Calculated properties

hybrid DFT (HSE06) gives Ho2Te3 (holmium(III) telluride) (space group Fddd) (remark: 4f levels left out) a calculated minimum direct band gap of 1.07 eV and a calculated band-gap energy (incl. SOC) of 0.75 eV.
hybrid DFT (HSE06) predicts that Ge4Li3MoNb3Ru4 (space group R3m) has a calculated minimum direct band gap of 0.69 eV and an energy above the convex hull of competing phases of 14 meV/atom.
hybrid DFT (HSE06) predicts that Al2Ba3Sb4 (space group Pnma) has a calculated minimum direct band gap of 1.22 eV, a theoretical density of 5.01 g/cm^3 and an energy above the convex hull of competing phases of 4 meV/atom.
hybrid DFT (HSE06) predicts that Heusler HfRu2Sn has a calculated minimum direct band gap of 0.41 eV.
hybrid DFT (HSE06) gives BiLiTe2 (space group I4_1/amd) a calculated minimum direct band gap of 0.71 eV.
hybrid DFT (HSE06) predicts that Be5PdTe6 (space group P4_2/mmc) has a calculated minimum direct band gap of 2.13 eV.
hybrid DFT (HSE06) gives AlBiTeZn (space group R3m) a calculated minimum direct band gap of 1.03 eV.
HSE06+D3 gives MgNa2Si (space group F-43m) a calculated minimum direct band gap of 1.54 eV, a theoretical density of 2.14 g/cm^3 and an energy above the convex hull of competing phases of 22 meV/atom.
hybrid DFT (HSE06) gives HfLuO3Ta (space group P-6) a calculated minimum direct band gap of 0.68 eV.
HSE06+D3 gives ZrCl2 (zirconium dichloride) (space group P6_3/mmc) a calculated minimum direct band gap of 2.04 eV, a theoretical density of 4.41 g/cm^3 and an energy above the convex hull of competing phases of -110 meV/atom.
Experiment gives LiInTe2 (I-42d) a band gap of 1.5 eV (tetragonal, direct). hybrid DFT (HSE06) predicts that chalcopyrite lithium indium telluride (space group I-42d) has a calculated minimum direct band gap of 2.32 eV.
hybrid DFT (HSE06) predicts that IrO3Sr (space group Cmcm) has a calculated minimum direct band gap of 1.51 eV, a theoretical density of 8.92 g/cm^3 and an energy above the convex hull of competing phases of 1 meV/atom.
hybrid DFT (HSE06) gives SiTa2Te4 (space group P2_1/c) a calculated minimum direct band gap of 0.68 eV.
DFT (r2SCAN) predicts that Bi2S4Sn (space group Pnma) has a calculated minimum direct band gap of 0.91 eV.
DFT (r2SCAN) predicts that CaMg3(CO3)4 (space group R32) has a calculated minimum direct band gap of 5.70 eV.
HSE06+D3 gives KLaPbSn2Te5 (space group R3m) a calculated minimum direct band gap of 1.14 eV and a theoretical density of 6.24 g/cm^3.